trigonal FePd₂O₆ (P3̄1m), 2D sheet, 3-layer-thick film | rVV10 (remark: doubtful) | WF 7.1 eV
tetragonal HfCuSiAs (P4/nmm), (100) slab, d_slab = 7.2 Å | optB86b-vdW | WF 4.8 eV
Pd8AuSn2 (Immm), (001) surface, 6.0 Å film | SG4 | WF 4.8 eV
MgNi₂Ga, (110) slab, ≈8 Å thick, Ga → In substitution at the outermost Ga sites | PBEsol | WF 4.2 eV
hexagonal Zr₂V₃Ir (P6₃/mmc), (101̄0) slab, d_slab = 4.4 Å | HSE12s | WF 3.5 eV
tetragonal MgLaRhSi₂ (I4̄m2), (100) slab, d_slab = 8.2 Å | PBEsol | WF 3.6 eV
Ca₅Ag₄Zn, (101) slab, roughly 7 Å in thickness, corresponding to a {510} face of the cubic parent | PBEsol | WF 3.3 eV
trigonal PdFeTe₂ (P3̄m1), (101̄0) slab, d_slab = 10.3 Å | r2SCAN | WF 4.9 eV
CaLa₂O₂, (101) slab, ca. 12 Å thick, in the ordered crystal's own setting | PBEsol | WF 2.2 eV
trigonal MgY₂Rh₃ (P3̄m1), (101̄0) slab, d_slab = 8.1 Å | HISS | WF 3.3 eV
Mo2SSe3, Cl substituting for Se (site 2 of 3) in a sheet, 1 in 18 | r²SCAN+D3(BJ) (remark: doubtful) | WF 4.3 eV
monoclinic Hf₂PtGa₂ (C2/m), (100) slab, d_slab = 9.0 Å | PBEsol | WF 4.3 eV
Ti3FeN (Cmcm), (110) surface, 8.6 Å film | PBEsol | WF 3.1 eV
Heusler TaNi₂Al, (110) slab, d_slab = 10.5 Å | r²SCAN+rVV10 | WF 4.6 eV
tetragonal CaLaSe₂ (I4₁/amd), (001) slab, d_slab = 17.8 Å | HSE06 (remark: doubtful) | WF 2.2 eV
Ir2In3 (P-3m1), (0001) surface, 11.0 Å film | LDA | WF 4.5 eV
LaY5Al4 (P4/mmm), (101) surface, 10.5 Å film | HSE12 | WF 3.5 eV
PtAuGa₂, (110) slab, ≈9-Å-thick layer with the outermost Ga substituted by In, indices in the ordered crystal's lattice basis | PBEsol | WF 4.1 eV
ZrPt2Si2 (P4/nmm), (100) surface, 3.9 Å film | r²SCAN+SOC | WF 4.2 eV
cubic V₂WFe (Fm3̄m), (110) slab, d_slab = 4.2 Å | LDA | WF 4.3 eV
monoclinic HfTiSSe₃ (Pm), 2D sheet, 1L | rVV10 | WF 5.5 eV
SrPdP (P63/mmc), (11-20) surface, 4.1 Å film | TM | WF 3.1 eV
Nb2WTiO8 (Cmmm), (010) surface, 3.4 Å film | HSE06 | WF 5.4 eV
tetragonal Hf₄TiZn₅ (P4/mmm), (101) slab, d_slab = 12.6 Å | HISS | WF 3.9 eV
Sc₄Ir₂Si, (0001) slab, ca. 15 Å thick, in the ordered crystal's own setting | HSE06 | WF 2.6 eV
monoclinic SrN (C2/m), (001) slab, d_slab = 13.3 Å | r²SCAN+D3(BJ) | WF 1.7 eV
rhombohedral Pt₂PdGe₄ (R3̄m), (112̄0) slab, d_slab = 6.0 Å | PBEsol | WF 4.7 eV
Fe2Pt, (001) film, about 11 Å thick | PBEsol | WF 4.9 eV
MgZrSn, (001) film, about 8 Å thick (on the ordered crystal's own axes), with Si for the outermost Sn | LDA | WF 4.2 eV
Ti6GaC (R-3), (11-20) surface, 11.6 Å film | PBEsol | WF 3.6 eV
tetragonal Fe₃Al (I4/mmm), (100) slab, d_slab = 4.0 Å | HISS (remark: doubtful: the run may have ended in a false, metastable or unconverged electronic or spin state) | WF 4.5 eV
monoclinic Ba₂SrReO₆ (C2/m), (010) slab, d_slab = 8.9 Å | HSE03 | WF 2.6 eV